Calculated properties

α-Al2O3 (space group R-3c), Ga on Al's site next to Ge on Al's site, charge 0, spin 1/2, about C3 symmetry, nucleus: Al with 6 O at 1.84 to 1.98 Å, 2.85 Å from the atom with the most spin, mean of 3 alike by DFT-HSE06 (remark: this charge is never the stable one; the isotropic part lacks core polarization) => isotropic component of the aluminum-27 hyperfine interaction -4.27 MHz, axial part b of the aluminum-27 hyperfine interaction (A∥ = A_iso + 2b) 0.46 MHz
wurtzite AlN (space group P63mc), Li on Al's site, charge 0, spin 1, about Cs symmetry, nucleus: Al with 4 N at 1.87 to 1.89 Å, 1.89 Å from the atom with the most spin by r2SCAN on HSE06 geometries (remark: the isotropic part lacks core polarization) => isotropic component of the aluminum-27 hyperfine interaction -12.2 MHz, axial part b of the aluminum-27 hyperfine interaction (A∥ = A_iso + 2b) 0.41 MHz